Calculated properties

| compound | space group | case | theory | size of cubic forces relative to harmonic forces in per cent for classical thermal motion | percentage contribution of four-phonon processes to the scattering of heat-carrying phonons | percentage contribution of tunneling to thermal conductivity |
|---|---|---|---|---|---|---|
| GeSi2As3 | C2/m, no. 12 | 300 K | r²SCAN+rVV10 | 14 | 6 | 0.00 |
| TiTaC2 | P4/mmm, no. 123 | 600 K | r2SCAN meta-GGA | 14 | 8 | 1 |
| Ba3MnTa2O9 | P-3m1 | at 600 K | r²SCAN+U | 21 | 16 | 27 |
| Ca2HfZrO6 | P21/c | at 600 K | r2SCAN meta-GGA | 21 | 18 | 32 |
| PrHo3S6 | P2_1/m, no. 11 | 300 K | r2SCAN meta-GGA | 17 | 5 | 6 |
| Lu2WO6 | P2/c, no. 13 | 300 K | r2SCAN meta-GGA | 13 | 4 | 10 |
| IO2F (iodyl fluoride) | P2_12_12_1, no. 19 | 300 K | r²SCAN+rVV10 | 15 | 9 | 10 |
| Dy2CuB8O16 | P21/c | at 300 K | r2SCAN meta-GGA | 12 | 14 | 15 |
| Sr6TeSe3S2 | C2/m | at 600 K | r²SCAN+rVV10 | 26 | 14 | 11 |
| MgAl2S4 (magnesium thioaluminate) | R-3m, no. 166 | 300 K | r²SCAN+rVV10 | 17 | 6 | 1 |
| Ba2FeSbO6 | Fm-3m, no. 225 | 600 K | r²SCAN+U | 25 | 12 | 14 |
| LaAgSnSe3 | P2_1/m, no. 11 | 300 K | r²SCAN+rVV10 | 23 | 12 | 29 |
| Ba2ZnS2F2 | P-4m2, no. 115 | 300 K | r2SCAN meta-GGA | 22 | 6 | 4 |
| Cs2Al2Sb2O7 | P-3m1, no. 164 | 300 K | r2SCAN meta-GGA | 18 | 12 | 7 |
| NaBaBi | P-62m, no. 189 | 600 K | r²SCAN+rVV10 | 29 | 19 | 9 |
| ZnScCrS4 | Imma | at 300 K | r2SCAN meta-GGA | 18 | 5 | 2 |
| La4N2Te3 | Pnma, no. 62 | 300 K | r²SCAN+rVV10 | 15 | 4 | 15 |
| Ba2MnTiO6 | R-3m, no. 166 | 300 K | r²SCAN+U | 14 | 7 | 9 |
| La3InCrS7 | P1, no. 1 | 300 K | r2SCAN meta-GGA | 19 | 14 | 35 |
| Sr2NiTeO6 | P2_1/c, no. 14 | 600 K | r²SCAN+U | 21 | 28 | 40 |
| BaMo2(P2O7)2 | C2/c, no. 15 | 300 K | r²SCAN+U | 13 | 18 | 30 |
| YAgW2O8 | C2/m, no. 12 | 600 K | r2SCAN meta-GGA | 20 | 19 | 54 |
| Ac2NiO4 | I4/mmm, no. 139 | 300 K | r²SCAN+U | 14 | 19 | 13 |
| Ba3MnSb2O6 | P-3m1 | at 300 K | r²SCAN+U | 24 | 8 | 11 |